Computed values

Q: What does GGA-PBEsol give for CdSiN2 [R3m] (under biaxial strain of -0.5% in the (0001) plane)?
A: The lattice constant a is 3.117 Å, the lattice constant c is 17.17 Å, the density is 5.809 g/cm³, the mean distance to the nearest neighbour is 1.830 Å, the shortest distance from Si to its first shell of neighbours is 1.630 Å and the longest distance from Si to its first shell of neighbours is 1.630 Å.

As measured, Mg2SiO4 (Pnma) has a density of 3.222 g/cm³ (300 K).
Task: estimate the GGA-PBEsol result for Mg2SiO4 (magnesium orthosilicate) [P-3m1].
Answer: lattice constant a 5.947 Å, lattice constant c 4.791 Å, density 3.184 g/cm³, mean distance to the nearest neighbour 1.774 Å, shortest distance from Mg to its first shell of neighbours 2.049 Å and longest distance from Mg to its first shell of neighbours 2.211 Å

Task: estimate the GGA-PBE result for GeSiN2O [Cm] (-0.5% uniaxial strain parallel to [100]).
Answer: lattice constant a 5.645 Å, lattice constant b 9.179 Å, lattice constant c 5.036 Å, density 3.684 g/cm³, mean distance to the nearest neighbour 1.720 Å and shortest distance from N to its first shell of neighbours 1.725 Å

Task: estimate the GGA-PBE result for a 2D sheet of ScSbSeSTe.
Answer: lattice constant a 4.037 Å, lattice constant b 6.992 Å, mean distance to the nearest neighbour 2.707 Å, height between the outermost atoms 6.845 Å, shortest distance from Se to its first shell of neighbours 2.646 Å and longest distance from Se to its first shell of neighbours 2.819 Å

In the lab, unstrained BaCl2 (hexagonal, P-62m) shows a = 8.113, c = 4.675 Å. In the lab, unstrained BaCl2 (α, rhombic, Pnma) shows a density of 3.92 g/cm³ (293 K).
Task: estimate the GGA-PBEsol result for Fe2P-type barium chloride (-3% uniaxial strain parallel to [0001]).
Answer: lattice constant a 8.091 Å, lattice constant c 4.464 Å, density 4.099 g/cm³, mean distance to the nearest neighbour 3.134 Å, shortest distance from Ba to its first shell of neighbours 3.042 Å and longest distance from Ba to its first shell of neighbours 3.313 Å

Q: What does GGA-PBE give for ZrTaMn [Imma] (-1% biaxial strain in the (010) plane)?
A: The lattice constant a is 5.188 Å, the lattice constant b is 5.613 Å, the lattice constant c is 7.077 Å, the density is 10.54 g/cm³, the mean distance to the nearest neighbour is 2.697 Å and the shortest distance from Mn to its first shell of neighbours is 2.594 Å.

Q: What does r²SCAN+D3(BJ) give for AlB3N4 [Imm2] (at 3 GPa)?
A: The lattice constant a is 2.621 Å, the lattice constant b is 12.52 Å, the lattice constant c is 4.677 Å, the density is 2.498 g/cm³ and the mean distance to the nearest neighbour is 1.490 Å.

Task: estimate the GGA-PBEsol result for ordered Si0.5Ge0.5 [P3m1].
Answer: lattice constant a 3.921 Å, lattice constant c 12.87 Å, density 3.903 g/cm³ and mean distance to the nearest neighbour 2.394 Å